| Compound | Symmetry | System | Method | Formation energy [eV/atom] | experiment |
|---|---|---|---|---|---|
| Tl2AgGa3Al4S12 | P21 | - | r²SCAN | -0.97 | - |
| GeSiBr | No. 194 | - | rev-vdW-DF2 | -0.27 | - |
| ScTi3B6C | R3m | - | r²SCAN | -1.03 | - |
| DyBi<sub>2</sub>O<sub>4</sub>Cl | No. 123 | - | HSE | -2.06 | - |
| Ba2In3GaP4 | P3m1 | - | r2SCAN+rVV10 | -0.75 | - |
| defect chalcopyrite mercury thiogallate | - | - | r2SCAN+rVV10 | -0.68 | - |
| Sr10Au5Bi2Sb3 | I4/mmm | - | r2SCAN+rVV10 | -1.02 | - |
| Na<sub>2</sub>S<sub>3</sub> (sodium trisulfide) | No. 5 | - | r2SCAN+rVV10 | -0.82 | Na2S3 (phase not stated): formation enthalpy -103.4 kcal/mol, or -0.8968 eV/atom (298 K) |
| Lu<sub>6</sub>WO<sub>12</sub> | No. 148 | - | HSE | -3.40 | - |
| Zr3C2Te | P63/mmc | - | r2SCAN+rVV10 | -1.05 | - |
| MgSi<sub>10</sub>N<sub>14</sub> | No. 11 | - | r²SCAN | -1.22 | - |
| CsPO<sub>3</sub> (cesium metaphosphate) | No. 114 | - | r²SCAN | -2.44 | CsPO3 (phase not stated): formation enthalpy -296.7 kcal/mol (298 K) |
| Ni<sub>3</sub>GeO<sub>6</sub> | No. 146 | - | r2SCAN+U | -1.31 | - |
| Cs<sub>6</sub>MnO<sub>4</sub> | No. 186 | - | r2SCAN+U | -1.31 | - |
| Zn<sub>3</sub>As<sub>2</sub>Se<sub>6</sub> | No. 217 | - | r²SCAN | -0.51 | - |
| GaGeSe | P63mc | - | r2SCAN+rVV10 | -0.44 | - |
| SrGa<sub>2</sub>Te<sub>4</sub> | No. 70 | - | r2SCANh | -0.93 | - |
| In<sub>2</sub>Sn<sub>2</sub>Sb<sub>3</sub> | No. 166 | - | rev-vdW-DF2 | -0.03 | - |
| SrBi<sub>2</sub>O<sub>4</sub> | No. 166 | - | HSE06+D3 | -1.67 | - |
| ZnBeSi<sub>2</sub>N<sub>4</sub> | No. 7 | - | HSE | -1.04 | - |
| YScTi2B8 | P6/mmm | - | r²SCAN | -0.93 | - |
| SrCu9Al4 | I4/mcm | - | r²SCAN | -0.25 | - |
| SbP (antimony phosphide) | No. 160 | - | r2SCAN+rVV10 | 0.08 | - |
| Ti2GaB | P63/mmc | - | GGA-PBEsol | -0.43 | - |
| ZrTeO<sub>4</sub> | No. 15 | - | r²SCAN | -2.22 | - |
| Ti<sub>2</sub>NTe<sub>2</sub> | No. 139 | - | r2SCAN+D4 | -1.12 | - |
| Be<sub>4</sub>TeO<sub>7</sub> | No. 186 | - | HSEsol | -2.33 | - |
| CsAl(CN<sub>2</sub>)<sub>2</sub> | No. 43 | non-spin-polarized | r²SCAN | -0.62 | - |
| TiV5N3 | Cm | - | r²SCAN | -1.16 | - |
| Y<sub>5</sub>Os<sub>2</sub>Si | No. 140 | - | r²SCAN | -0.38 | - |
| A15 Mo<sub>3</sub>Ir | - | - | r²SCAN | -0.10 | - |
| Mg<sub>5</sub>Sn<sub>3</sub>(CN<sub>2</sub>)<sub>2</sub>N<sub>6</sub> | No. 166 | - | r²SCAN | -0.56 | - |